* Ca2 F1 Ga2 Ge1 In1 O12 Si2 in P21/m: HSE06 computed energy band gap 5.21 eV
* B7 I1 Ni3 O13 in R3c: r2SCAN+U computed energy band gap 3.06 eV